{"formula": "Si vacancy near the SiO2/4H-SiC interface, with SiO2 on both polar faces", "case": "in 4H-SiC, 5.8 Å from interface 1 on the Si face (0001) facing SiO2, bonded to 4 C", "xc": "r²SCAN", "remark": "one site in one model; the defect moves or rebonds away from this site; the same calculation in HSE06 missed its lab check", "Hubbard U of the defect level, U_eff, with q = +1 as the middle charge state [eV]": 0.62, "Hubbard U of the defect level, U_eff, with q = 0 as the middle charge state [eV]": 0.18, "Hubbard U of the defect level, U_eff, with q = -1 as the middle charge state [eV]": 0.24}
{"formula": "amorphous InGaZnO4 (quenching rate = 3 K/ps) with one O atom replaced by N", "case": "In–O bond distances of 2.06, 2.09 and 2.10 Å at this oxygen site before the defect is introduced", "xc": "HSE06 (relaxed in HSE06)", "remark": "a learned potential made the glass; not checked against measurements, and a related check on crystals missed; one site in one model", "U_eff [eV]": 0.80}
{"formula": "V_O defect in the interface region of SiO2 on Si(110)", "case": "layer: amorphous SiO2, distance from interface 1: 0.2 Å, bonded atoms: 2 Si", "xc": "HSE06", "remark": "one site in one model; not converged with the cell's size; this method missed its lab check", "Hubbard U of the defect level, U_eff, with q = +1 as the middle charge state [eV]": -1.54}